## La4Ni3FeO12 (space group P-1)
r²SCAN+U results
magnetisation: 0.40 T
spin polarisation at Fermi level: 100 %

## Ba₃Cu₂Ga₂ (space group C2/m, #12)
r²SCAN results
states at the Fermi level: 0.62 per eV per atom

## CrNpS₆Sr₂ (space group P2₁/c, #14)
r²SCAN results
energy above hull: 73 meV/atom
cohesive energy: 4.67 eV/atom
density: 4.76 g/cm³
formation energy with spin-orbit coupling: -1.757 eV/atom

## PdRhSe₄ (space group P2/m, #10)
r²SCAN+rVV10 results
interband ε2 (0.5 eV): 27
interband ε2 (0.75 eV): 38
interband ε2 (1 eV): 44
interband ε2 (1.25 eV): 30
interband ε2 (1.5 eV): 24
interband ε2 (2 eV): 25

## C₂₀H₂₄N₂O₆S₂ (space group P1̄, #2)
r²SCAN+rVV10 results
elastic constant (C44): 9.0 GPa
elastic constant (C55): 6.1 GPa
elastic constant (C66): 8.4 GPa
elastic constant (C14): -1.2 GPa
elastic constant (C15): -2.5 GPa
elastic constant (C16): 1.9 GPa

## C₂Sc₃Sn₂Zr (space group P3m1, #156)
r²SCAN results
unscreened plasma energy of free electrons: 4.14 eV
least unscreened plasma energy over polarisations: 1.09 eV
lowest plasmon: 14.49 eV
sunlight absorbed by an opaque piece: 47 %
daylight through a 10 nm film: 29 %
width of hyperbolic range: 0.15 eV

## calcium hexaborate (CaB₆O₁₀) (space group P2₁/c, #14)
r²SCAN shifted to the HSE06 gap results
refractive index at 589 nm (at 10° from a): 1.58
refractive index at 589 nm (along b): 1.59
refractive index at 589 nm (at 37° from c): 1.62

## Ba7Sc(BO3)6 (space group R-3)
r²SCAN results
plasma frequency: 0.50 eV
rms Fermi velocity: 0.63 ×10⁵ m/s
resistivity times mean free path: 134 ×10⁻¹⁶ Ω m²
lowest plasma frequency: 0.48 eV
highest plasma frequency: 0.54 eV
resistivity times mean free path along best axis: 118 ×10⁻¹⁶ Ω m²